DFT results

- AlCr [P4/nmm]: r2SCAN meta-GGA free-carrier plasma energy without interband screening 3.03 eV, smallest principal Drude plasma energy ħω_p 2.78 eV, position of the lowest plasmon resonance 18.83 eV, opaque-surface solar absorptance α<sub>sol</sub> 48 %, luminous transmittance T<sub>lum</sub> for a 10 nm thin film 17 %, spectral width of the indefinite-permittivity range 0.00 eV
- Sc<sub>6</sub>C<sub>2</sub>O<sub>2</sub>N [C2/m]: r2SCAN meta-GGA free-carrier plasma energy without interband screening 2.86 eV, smallest principal Drude plasma energy ħω_p 2.65 eV, position of the lowest plasmon resonance 12.81 eV, opaque-surface solar absorptance α<sub>sol</sub> 66 %, luminous transmittance T<sub>lum</sub> for a 10 nm thin film 49 %, spectral width of the indefinite-permittivity range 0.00 eV
- Mg8Pd2Sn3 [Cmmm]: r2SCAN meta-GGA free-carrier plasma energy without interband screening 4.08 eV, smallest principal Drude plasma energy ħω_p 2.69 eV, position of the lowest plasmon resonance 12.07 eV, LSPR quality factor −ε′/ε″ (λ = 633 nm) 0.58, opaque-surface solar absorptance α<sub>sol</sub> 31 %, luminous transmittance T<sub>lum</sub> for a 10 nm thin film 20 %
- ZnIrBa<sub>2</sub>N [P4/mmm]: r²SCAN+rVV10 free-carrier plasma energy without interband screening 4.44 eV, smallest principal Drude plasma energy ħω_p 4.18 eV, position of the lowest plasmon resonance 3.93 eV, above-plasmon transparency window width 0.00 eV, LSPR quality factor −ε′/ε″ (λ = 633 nm) 0.40, opaque-surface solar absorptance α<sub>sol</sub> 44 %
- Sn<sub>3</sub>PdY<sub>2</sub> [Cm]: r2SCAN meta-GGA free-carrier plasma energy without interband screening 3.05 eV, smallest principal Drude plasma energy ħω_p 2.77 eV, position of the lowest plasmon resonance 13.68 eV, opaque-surface solar absorptance α<sub>sol</sub> 42 %, luminous transmittance T<sub>lum</sub> for a 10 nm thin film 21 %, spectral width of the indefinite-permittivity range 0.00 eV
- ordered Hf<sub>0.5</sub>Zr<sub>0.5</sub>C [R-3m]: r2SCAN meta-GGA free-carrier plasma energy without interband screening 3.46 eV, position of the lowest plasmon resonance 16.47 eV, opaque-surface solar absorptance α<sub>sol</sub> 52 %, luminous transmittance T<sub>lum</sub> for a 10 nm thin film 33 %, spectral width of the indefinite-permittivity range 0.00 eV, mean ε2 over 800–2500 nm (interband only, no Drude term) 25
- Zn<sub>4</sub>Ca [I4/mmm]: r2SCAN meta-GGA free-carrier plasma energy without interband screening 6.25 eV, smallest principal Drude plasma energy ħω_p 6.13 eV, position of the lowest plasmon resonance 12.08 eV, LSPR quality factor −ε′/ε″ (λ = 633 nm) 0.74, opaque-surface solar absorptance α<sub>sol</sub> 27 %, luminous transmittance T<sub>lum</sub> for a 10 nm thin film 17 %
- Pd7Sb3 [C2/m]: r2SCAN meta-GGA free-carrier plasma energy without interband screening 4.35 eV, smallest principal Drude plasma energy ħω_p 3.69 eV, LSPR quality factor −ε′/ε″ (λ = 633 nm) 0.32, opaque-surface solar absorptance α<sub>sol</sub> 38 %, luminous transmittance T<sub>lum</sub> for a 10 nm thin film 32 %, spectral width of the indefinite-permittivity range 0.00 eV
- ZrHf<sub>2</sub>N [Cmmm]: r2SCAN meta-GGA free-carrier plasma energy without interband screening 3.74 eV, smallest principal Drude plasma energy ħω_p 3.01 eV, position of the lowest plasmon resonance 16.63 eV, opaque-surface solar absorptance α<sub>sol</sub> 46 %, luminous transmittance T<sub>lum</sub> for a 10 nm thin film 24 %, spectral width of the indefinite-permittivity range 0.00 eV
- PdIrB [P2<sub>1</sub>/m]: r2SCAN meta-GGA free-carrier plasma energy without interband screening 5.10 eV, smallest principal Drude plasma energy ħω_p 4.46 eV, position of the lowest plasmon resonance 21.10 eV, LSPR quality factor −ε′/ε″ (λ = 633 nm) 0.14, opaque-surface solar absorptance α<sub>sol</sub> 42 %, luminous transmittance T<sub>lum</sub> for a 10 nm thin film 28 %
- Sn<sub>6</sub>Rh<sub>4</sub>La [I-42m]: r2SCAN meta-GGA free-carrier plasma energy without interband screening 2.80 eV, smallest principal Drude plasma energy ħω_p 1.87 eV, position of the lowest plasmon resonance 14.62 eV, opaque-surface solar absorptance α<sub>sol</sub> 51 %, luminous transmittance T<sub>lum</sub> for a 10 nm thin film 18 %, spectral width of the indefinite-permittivity range 0.00 eV
- GaTh [Pnma]: r2SCAN meta-GGA free-carrier plasma energy without interband screening 3.06 eV, smallest principal Drude plasma energy ħω_p 2.16 eV, position of the lowest plasmon resonance 13.84 eV, LSPR quality factor −ε′/ε″ (λ = 633 nm) 0.02, opaque-surface solar absorptance α<sub>sol</sub> 40 %, luminous transmittance T<sub>lum</sub> for a 10 nm thin film 17 %
- NiCoSe4 [C2/m]: r²SCAN+rVV10 free-carrier plasma energy without interband screening 3.88 eV, smallest principal Drude plasma energy ħω_p 3.01 eV, position of the lowest plasmon resonance 21.35 eV, LSPR quality factor −ε′/ε″ (λ = 633 nm) 0.02, opaque-surface solar absorptance α<sub>sol</sub> 44 %, luminous transmittance T<sub>lum</sub> for a 10 nm thin film 24 %
- Ni<sub>6</sub>BAs<sub>2</sub> [P-62m]: r2SCAN meta-GGA free-carrier plasma energy without interband screening 3.69 eV, smallest principal Drude plasma energy ħω_p 3.01 eV, position of the lowest plasmon resonance 21.31 eV, opaque-surface solar absorptance α<sub>sol</sub> 42 %, luminous transmittance T<sub>lum</sub> for a 10 nm thin film 19 %, spectral width of the indefinite-permittivity range 0.00 eV
- Mg2CuZn2 [Cmc21]: r2SCAN meta-GGA free-carrier plasma energy without interband screening 5.82 eV, smallest principal Drude plasma energy ħω_p 3.90 eV, position of the lowest plasmon resonance 12.14 eV, LSPR quality factor −ε′/ε″ (λ = 633 nm) 1.2, opaque-surface solar absorptance α<sub>sol</sub> 22 %, luminous transmittance T<sub>lum</sub> for a 10 nm thin film 17 %
- Ga<sub>5</sub>ScCa<sub>4</sub> [P4/mmm]: r2SCAN meta-GGA free-carrier plasma energy without interband screening 5.11 eV, smallest principal Drude plasma energy ħω_p 3.96 eV, position of the lowest plasmon resonance 12.64 eV, LSPR quality factor −ε′/ε″ (λ = 633 nm) 0.36, opaque-surface solar absorptance α<sub>sol</sub> 35 %, luminous transmittance T<sub>lum</sub> for a 10 nm thin film 29 %
- La<sub>4</sub>P<sub>2</sub>Te [R-3m]: r²SCAN+rVV10 free-carrier plasma energy without interband screening 2.73 eV, smallest principal Drude plasma energy ħω_p 1.84 eV, position of the lowest plasmon resonance 11.92 eV, opaque-surface solar absorptance α<sub>sol</sub> 66 %, luminous transmittance T<sub>lum</sub> for a 10 nm thin film 60 %, spectral width of the indefinite-permittivity range 0.00 eV
- Al<sub>5</sub>Ni<sub>2</sub>Sc [Immm]: r2SCAN meta-GGA free-carrier plasma energy without interband screening 4.97 eV, smallest principal Drude plasma energy ħω_p 4.86 eV, position of the lowest plasmon resonance 15.98 eV, LSPR quality factor −ε′/ε″ (λ = 633 nm) 0.04, opaque-surface solar absorptance α<sub>sol</sub> 39 %, luminous transmittance T<sub>lum</sub> for a 10 nm thin film 17 %
- AlNbAu<sub>2</sub> [P4/mmm]: r2SCAN meta-GGA free-carrier plasma energy without interband screening 6.23 eV, smallest principal Drude plasma energy ħω_p 5.17 eV, position of the lowest plasmon resonance 13.25 eV, opaque-surface solar absorptance α<sub>sol</sub> 40 %, luminous transmittance T<sub>lum</sub> for a 10 nm thin film 23 %, spectral width of the indefinite-permittivity range 0.00 eV
- Al<sub>3</sub>Sr<sub>2</sub>Ge [Pmm2]: r2SCAN meta-GGA free-carrier plasma energy without interband screening 2.99 eV, smallest principal Drude plasma energy ħω_p 2.82 eV, position of the lowest plasmon resonance 12.10 eV, opaque-surface solar absorptance α<sub>sol</sub> 57 %, luminous transmittance T<sub>lum</sub> for a 10 nm thin film 26 %, spectral width of the indefinite-permittivity range 0.00 eV
- AgCuLaCa [F-43m]: r2SCAN meta-GGA free-carrier plasma energy without interband screening 4.37 eV, position of the lowest plasmon resonance 10.82 eV, opaque-surface solar absorptance α<sub>sol</sub> 42 %, luminous transmittance T<sub>lum</sub> for a 10 nm thin film 37 %, mean ε2 over 800–2500 nm (interband only, no Drude term) 28
- GdNiAl [P-62m]: r2SCAN meta-GGA free-carrier plasma energy without interband screening 3.30 eV, smallest principal Drude plasma energy ħω_p 2.59 eV, position of the lowest plasmon resonance 14.39 eV, LSPR quality factor −ε′/ε″ (λ = 633 nm) 0.02, opaque-surface solar absorptance α<sub>sol</sub> 41 %, luminous transmittance T<sub>lum</sub> for a 10 nm thin film 23 %
- antiperovskite Dy3InN: r2SCAN meta-GGA free-carrier plasma energy without interband screening 3.30 eV, position of the lowest plasmon resonance 0.74 eV, interband absorption onset energy 1.11 eV, above-plasmon transparency window width 0.36 eV, opaque-surface solar absorptance α<sub>sol</sub> 51 %, luminous transmittance T<sub>lum</sub> for a 10 nm thin film 20 %
- PtPd<sub>6</sub>Mg [Fm-3m]: r2SCAN meta-GGA free-carrier plasma energy without interband screening 5.82 eV, LSPR quality factor −ε′/ε″ (λ = 633 nm) 1.2, opaque-surface solar absorptance α<sub>sol</sub> 24 %, luminous transmittance T<sub>lum</sub> for a 10 nm thin film 29 %, mean ε2 over 800–2500 nm (interband only, no Drude term) 46
- NiGdSb<sub>2</sub> [P4/nmm]: r2SCAN meta-GGA free-carrier plasma energy without interband screening 3.75 eV, smallest principal Drude plasma energy ħω_p 2.05 eV, position of the lowest plasmon resonance 16.07 eV, LSPR quality factor −ε′/ε″ (λ = 633 nm) 0.20, opaque-surface solar absorptance α<sub>sol</sub> 41 %, luminous transmittance T<sub>lum</sub> for a 10 nm thin film 36 %
- Au<sub>4</sub>Ca<sub>3</sub> [R-3]: r2SCAN meta-GGA free-carrier plasma energy without interband screening 3.57 eV, smallest principal Drude plasma energy ħω_p 3.48 eV, position of the lowest plasmon resonance 10.92 eV, LSPR quality factor −ε′/ε″ (λ = 633 nm) 0.34, opaque-surface solar absorptance α<sub>sol</sub> 38 %, luminous transmittance T<sub>lum</sub> for a 10 nm thin film 32 %
- Cu<sub>3</sub>Tl<sub>2</sub>Br<sub>8</sub> [C2/m]: r²SCAN+U+rVV10 free-carrier plasma energy without interband screening 1.69 eV, smallest principal Drude plasma energy ħω_p 1.13 eV, position of the lowest plasmon resonance 14.99 eV, LSPR quality factor −ε′/ε″ (λ = 633 nm) 0.01, opaque-surface solar absorptance α<sub>sol</sub> 72 %, luminous transmittance T<sub>lum</sub> for a 10 nm thin film 80 %
- Mn<sub>3</sub>LiSe<sub>2</sub>S<sub>4</sub> [P-3m1]: r²SCAN+rVV10 free-carrier plasma energy without interband screening 2.34 eV, smallest principal Drude plasma energy ħω_p 1.76 eV, position of the lowest plasmon resonance 20.50 eV, opaque-surface solar absorptance α<sub>sol</sub> 59 %, luminous transmittance T<sub>lum</sub> for a 10 nm thin film 37 %, spectral width of the indefinite-permittivity range 0.00 eV
- BiSn<sub>2</sub>CoLa [P4/mmm]: r²SCAN+rVV10 free-carrier plasma energy without interband screening 3.92 eV, position of the lowest plasmon resonance 13.73 eV, LSPR quality factor −ε′/ε″ (λ = 633 nm) 0.10, opaque-surface solar absorptance α<sub>sol</sub> 41 %, luminous transmittance T<sub>lum</sub> for a 10 nm thin film 19 %, spectral width of the indefinite-permittivity range 0.00 eV
- Ga<sub>4</sub>RhNi<sub>3</sub>Y<sub>2</sub> [P-4m2]: r2SCAN meta-GGA free-carrier plasma energy without interband screening 4.60 eV, smallest principal Drude plasma energy ħω_p 3.72 eV, position of the lowest plasmon resonance 14.21 eV, LSPR quality factor −ε′/ε″ (λ = 633 nm) 0.40, opaque-surface solar absorptance α<sub>sol</sub> 37 %, luminous transmittance T<sub>lum</sub> for a 10 nm thin film 30 %
- TlPa<sub>7</sub> [Fm-3m]: r2SCAN meta-GGA free-carrier plasma energy without interband screening 4.33 eV, position of the lowest plasmon resonance 13.03 eV, LSPR quality factor −ε′/ε″ (λ = 633 nm) 0.45, opaque-surface solar absorptance α<sub>sol</sub> 26 %, luminous transmittance T<sub>lum</sub> for a 10 nm thin film 11 %, mean ε2 over 800–2500 nm (interband only, no Drude term) 70
- Bi<sub>2</sub>In<sub>3</sub>La [C2/c]: r²SCAN+rVV10 free-carrier plasma energy without interband screening 3.54 eV, smallest principal Drude plasma energy ħω_p 3.33 eV, position of the lowest plasmon resonance 11.84 eV, LSPR quality factor −ε′/ε″ (λ = 633 nm) 0.61, opaque-surface solar absorptance α<sub>sol</sub> 29 %, luminous transmittance T<sub>lum</sub> for a 10 nm thin film 18 %